Al on Si's site next to interstitial Cr in diamond cubic Si (Fd-3m) (charge +1, spin 2, about Cs symmetry, nucleus: Si with 4 Si at 2.33 to 2.36 Å, 4.86 Å from the atom with the most spin, mean of 2 alike) was studied in PBEsol on HSE06 geometries, where its site spin magnetisation (Voronoi-cell integration) equals 0.021 electrons.
Within HSE, C on O's site next to Si on Hf's site in monoclinic HfO2 (P21/c) (charge +1, spin 1/2, on the O site with 4 Hf at a mean 2.20 Å, about C1 symmetry, nucleus: Hf with 7 O at 2.01 to 2.37 Å, 3.37 Å from the atom with the most spin) (remark: this charge is never the stable one) is found to have a site spin magnetisation (Voronoi-cell integration) of 0.006 electrons, a p-projected spin magnetization within the atom's PAW sphere of 0.001 electrons and a N_d↑ − N_d↓ in the atom's PAW sphere of 0.004 electrons.
Within PBEsol on HSE06 geometries, As substituting for Si in beta-Si₃N₄ (charge -2, spin 1/2, about C1 symmetry, nucleus: Si with 4 N at 1.70 to 1.76 Å, 2.91 Å from the atom with the most spin) (remark: this charge is never the stable one) is found to have a site spin magnetisation (Voronoi-cell integration) of 0.015 electrons.
O substituting for C next to the Si vacancy in zinc blende SiC (3C polytype, charge 0, spin 1, about C3v symmetry, nucleus: Si with 4 C at 1.88 to 1.89 Å, 4.65 Å from the atom with the most spin, mean of 3 alike) was studied in HSE, where its site spin magnetisation (Voronoi-cell integration) equals 0.003 electrons, its p-projected spin magnetization within the atom's PAW sphere equals 0.002 electrons and its N_d↑ − N_d↓ in the atom's PAW sphere equals 0.001 electrons.
A vacancy of P in zinc-blende GaP (F-43m) (charge +2, spin 1/2, about C3v symmetry, nucleus: P with 4 Ga at 2.31 to 2.39 Å, 2.31 Å from the atom with the most spin, mean of 3 alike) was studied in PBEsol on HSE06 geometries (remark: this charge is never the stable one), where its site spin magnetisation (Voronoi-cell integration) equals 0.016 electrons.
Within r2SCAN on HSE06 geometries, the Ga vacancy in zinc blende GaAs (charge 0, spin 3/2, about C3v symmetry, nucleus: Ga with 4 As at 2.45 to 2.47 Å, 2.46 Å from the atom with the most spin, mean of 3 alike) is found to have a site spin magnetisation (Voronoi-cell integration) of 0.020 electrons.
Within r2SCAN on HSE06 geometries, the N vacancy in sinoite (Si₂N₂O) (charge +2, spin 1/2, about C1 symmetry, nucleus: Si with 1 O at 1.59 Å and 2 N at 1.69 to 1.70 Å, with the most spin) (remark: this charge is never the stable one) is found to have a site spin magnetisation (Voronoi-cell integration) of 0.352 electrons.
Fe substituting for Al in alpha-Al₂O₃ (charge +2, spin 3/2, about C3 symmetry, nucleus: Fe with 6 O at 1.80 to 1.91 Å, part of the defect and with the most spin) was studied in DD-PBE0 on HSE06 geometries, where its site spin magnetisation (Voronoi-cell integration) equals 3.034 electrons.
Within r2SCAN on HSE06 geometries, interstitial H in HfSiO4 (I41/amd) (charge 0, spin 1/2, about C2 symmetry, nucleus: O with 1 Si at 1.63 Å and 2 Hf at 2.12 to 2.26 Å, 2.49 Å from the atom with the most spin, mean of 2 alike) (remark: this charge is never the stable one) is found to have a site spin magnetisation (Voronoi-cell integration) of 0.014 electrons.
Re substituting for Si in alpha-quartz SiO₂ (charge -1, spin 2, about C2 symmetry, nucleus: Si with 4 O at 1.57 to 1.63 Å, 3.31 Å from the atom with the most spin, mean of 2 alike) was studied in PBEsol on HSE06 geometries (remark: the ground state is unsure), where its site spin magnetisation (Voronoi-cell integration) equals 0.019 electrons.